Calculated properties

compound, case, functional, remark, result
fluorinated m-HfO2(001) with 7.6 bridging F/nm², "C atom (bonded to 3 F and C; C-F 1.33 to 1.37 Å, C-C 1.52 Å) of intact adsorbed hexafluoroacetylacetone (enol), adsorbate coverage of 0.95 per nm²", HSE06 ΔSCF on r2SCAN+rVV10 geometries, "its lab check passed, but had no case like this; one of several forms of this termination; the surface is metastable, as it has a lower form; at best metastable, as a reacted form is lower", "core-level C 1s binding energy (from the vacuum level of the adsorbate-free surface, calibrated to one measured line) 297.92 eV"
(101) surface of α-cristobalite SiO2 with a single-silanol density of 4.9 nm⁻², "O atom (in H2IO3Si; bonded to 2 O) of the adsorbed product of the step O-SiH2I* + O3 → O-SiHI(OOOH)* (earlier: SiH2I2 binds at O-H and loses I as HI), adsorbate coverage of 0.61 per nm²", r2SCAN ΔSCF on r2SCAN+rVV10 geometries, "not checked against measurements; the product may have lower forms; less sure, as electrons probably drifted into a level that the hole pulls down", core-level O 1s binding-energy shift (relative to O bonded to 2 O in gaseous O3) -6.10 eV; final-state (screening) part of the O 1s shift (relative to O bonded to 2 O in gaseous O3) -1.95 eV